{"compound": "Ba3P2 (110)", "space_group": "No. 206", "system": "Ba2P termination above Ba, from the bulk band edges", "method": "r²SCAN+rVV10", "ionization energy [eV]": 3.11}
{"compound": "CaSr2BN3 (100)", "space_group": "No. 123", "system": "a half layer of Sr2N termination above CaBN2", "method": "r²SCAN", "remark": "The ionisation energy lies outside the usual range, so it may be wrong", "outer atoms move out from slab middle (Sr) [Å]": -0.12, "outer atoms move out from slab middle (N) [Å]": -0.53}
{"compound": "Mg3ZnSe4", "space_group": "P-43m", "system": "Zn vacancy", "method": "r²SCAN+rVV10 with HSE06 band edges", "unpaired electrons (charge -1)": 1, "unpaired electrons (charge -2)": 0.00}
{"compound": "LiNbO3-type SnZnO3", "system": "neutral vacancy on the O sublattice (VO), O-rich chemical potentials", "method": "r²SCAN", "unrelaxed formation energy [eV]": 4.65, "change of net moment [μB]": 0.0}
{"compound": "orthorhombic Ba2SiO4", "space_group": "No. 62", "system": "vacancy on the O sublattice (VO), Wyckoff 4c, x = 0.49, y = 0.25, z = 0.58, in the chemical potential limit that most favors the defect", "method": "r²SCAN with HSE06 band edges", "remark": "further charges may be stable; From another starting structure this defect rearranged the whole cell, so a lower form exists, its energies are upper limits, and its levels may be wrong", "formation energy with Fermi level in mid gap [eV]": 0.69}
{"compound": "AgLa3GeS7 (11-20)", "space_group": "No. 173", "system": "La termination above S", "method": "r²SCAN", "surface energy [J/m²]": 0.81}
{"compound": "Al2Sr5Sb6", "space_group": "No. 62", "system": "vacancy on the Sb sublattice (VSb), multiplicity 4, Wyckoff letter c, fractional position 0.5, 0.25, 0.91", "method": "r²SCAN+rVV10 with HSE06 band edges", "unpaired electrons (charge +1)": 0.00, "unpaired electrons (charge 0)": 1, "unpaired electrons (charge -1)": 0.00}
{"compound": "bixbyite In2O3", "space_group": "No. 206", "system": "C–Ga defect pair (CO–GaIn)", "method": "HSE", "remark": "C_O–Ga_In(+6) may not be converged; C_O(+6) may not be converged", "binding energy (positive if they attract) (C_O(+6) + Ga_In(0) → C_O–Ga_In(+6)) [eV]": 1.56}
{"compound": "half-Heusler AlLiGe", "system": "Ge on the Al site (GeAl), in the growth limit that most favours this defect", "method": "r²SCAN with HSE06 band edges", "formation energy with Fermi level in mid gap [eV]": 0.62}
{"compound": "WLu2O6", "space_group": "No. 19", "system": "substitutional Cl impurity at the O site (ClO), at (0.18, 0.64, 0.82), Wyckoff 4a", "method": "HSE", "transition level above valence band (+1/0) [eV]": 3.78, "transition level below conduction band (+1/0) [eV]": 1.19}
{"compound": "CuNb2Se6", "space_group": "C2/m", "method": "r²SCAN+rVV10", "exfoliation energy [meV/Å²]": 22.1, "exfoliation energy [meV/atom]": 78, "layer states at Fermi level [per eV per atom]": 0.51, "layer work function [eV]": 5.24, "layer thickness between outermost nuclei [Å]": 3.86}
{"compound": "ordered Ba1.5Ca0.5Si", "space_group": "No. 72", "system": "Ca on the Ba site (CaBa), Wyckoff position 4a at (0, 0, 0.25), chemical potentials most favourable to the defect", "method": "r²SCAN with HSE06 band edges", "formation energy with Fermi level at valence band top (charge 0) [eV]": -0.06}